First-principles data

* cesium chromium tin chloride CsCrSnCl6 (P312, no. 149): HSE calculated least direct gap 2.77 eV, calculated band gap with spin-orbit coupling 2.75 eV
* Rb2Ca2AsP (P4mm): HSE calculated least direct gap 2.41 eV, calculated band gap with spin-orbit coupling 2.21 eV